compound & space group & case & functional & remark & result \\
\hline
TiVGe4 & F222 & - & SevenNet-0 (machine-learned potential) & - & polycrystalline shear modulus in the Voigt-Reuss-Hill approximation 47.89 GPa; VRH Young's modulus 127.7 GPa; ν (Hill average) 0.333; longitudinal sound speed in the polycrystalline material 5.240 km/s; transverse acoustic velocity vT in polycrystalline form 2.622 km/s; elastic Debye temperature θD 351.4 K \\
AgHf2N3 & R-3m & - & PBEsol & - & formation energy -1.32 eV/atom \\
BiSb3Se3Te3 & Pm & - & PET-OMat-S+D3(BJ) (machine-learned potential) & - & formation energy -0.22 eV/atom \\
Sc3Al2N5 & C2/m & (100) facet, 13.9 Å thick film & HSE06+D3(BJ) & - & IP 5.03 eV \\
PdNiSi2 & Pmc21 & - & PET-OMat-S (machine-learned potential) & - & mean atomic volume 13.5 Å3/atom \\
rock-salt InN & Fm-3m & (001) facet, 7.1 Å thick film & PBE & - & surface formation energy 0.75 J/m2 \\
Co2Al & P-3m1 & - & EAM (force field) & - & mean atomic volume 12.4 Å3/atom \\
Ag2Al5 & R-3m & - & SevenNet-0 (machine-learned potential) & - & polycrystalline shear modulus in the Voigt-Reuss-Hill approximation 21.18 GPa; VRH Young's modulus 58.73 GPa; elastic stiffness constant C11 109.1 GPa; elastic stiffness constant C12 68.39 GPa; elastic stiffness constant C13 74.08 GPa; elastic stiffness constant C33 126.4 GPa \\
SnZnSe2 & R3m & 2D sheet, 2L & revPBE+D3(BJ) & - & theoretical minimum vertical band gap 0.888 eV \\
Cd2MnS3 & P3m1 & - & r2SCAN & not the ground state & largest atomic spin magnetic moment 4.270 μ_B \\
SnGeSi2O8 & Pm & Bi_{Sn}, site fraction 1/4 & PBEsol & - & cell parameter a 4.376 Å; unit-cell parameter b 2.882 Å; unit-cell parameter c 8.987 Å; mean dopant-site bond length (CN = 6) 2.146 Å; per-atom volume change ΔV/V0 1.793 % \\
Mg2SeS & Cm & - & PBEsol & - & mean atomic volume 24.3 Å3/atom \\